Computed values

At the optB88-vdW//rev-vdW-DF2 level, the decomposition of surface-bound NHN to surface-bound NH and nitrogen adatom on W(110) (remark: the same calculation in rev-vdW-DF2 missed its lab check) shows an ETS − EIS, with the adsorbed reactant as initial state of 0.15 eV.
According to optB88-vdW//rev-vdW-DF2, decomposition of adsorbed Mo(C₆H₆)₂ to adsorbed Mo(C₆H₆) and adsorbed C₆H₆ on the Mo(110) surface (remark: the same calculation in rev-vdW-DF2 missed its lab check; the path may rise further; only an estimate, as no saddle converged) has an ETS − EIS, with the adsorbed reactant as initial state of 0.05 eV and an ETS − E(gas-phase reactant) of -1.83 eV.